{"compound": "tetragonal Al5RhCr", "space_group": "P4/mmm, #123", "method": "r2SCAN", "remark": "metallic, and in good metals electrons carry most of the heat", "ratio of bulk to shear moduli (K/G)": 1.85, "longitudinal acoustic velocity [km s⁻¹]": 6.58, "shear-wave speed cs [km s⁻¹]": 3.69, "Debye-averaged speed of sound [km s⁻¹]": 4.11, "Debye temperature θD [K]": 488, "theoretical minimum κL [W/(m·K)]": 1.2}
{"compound": "Cu4Au2Al", "space_group": "Cmmm", "method": "r2SCAN", "remark": "metallic, and in good metals electrons carry most of the heat", "ratio of bulk to shear moduli (K/G)": 3.34, "longitudinal acoustic velocity [km s⁻¹]": 4.12, "shear-wave speed cs [km s⁻¹]": 1.91, "Debye-averaged speed of sound [km s⁻¹]": 2.15, "Debye temperature θD [K]": 264, "theoretical minimum κL [W/(m·K)]": 0.75}
{"compound": "rhombohedral TiZnO3", "space_group": "R-3c, #167", "method": "r2SCAN", "ratio of bulk to shear moduli (K/G)": 2.15, "longitudinal acoustic velocity [km s⁻¹]": 8.26, "shear-wave speed cs [km s⁻¹]": 4.43, "Debye-averaged speed of sound [km s⁻¹]": 4.94, "Debye temperature θD [K]": 678, "theoretical minimum κL [W/(m·K)]": 2.0}
{"compound": "wurtz-stannite CdLi2SiS4", "method": "r2SCAN", "ratio of bulk to shear moduli (K/G)": 2.34, "longitudinal acoustic velocity [km s⁻¹]": 4.94, "shear-wave speed cs [km s⁻¹]": 2.58, "Debye-averaged speed of sound [km s⁻¹]": 2.89, "Debye temperature θD [K]": 313, "theoretical minimum κL [W/(m·K)]": 0.75}